According to r2SCAN, a Si dangling bond (backed by three N) with added H near the interface of Si3N4 on the polar faces of GaN (5.1 Å into the amorphous Si3N4 from interface 2, the N face, (000-1), of GaN against Si3N4) (remark: one site in one model; a lower structure may be missing; a form with H as a separate proton is probably lower; not checked against measurements) has a binding energy of H referenced to interstitial H (1.8 Å into the amorphous Si3N4), Fermi energy at the VBM of GaN, positive = bound of -2.17 eV.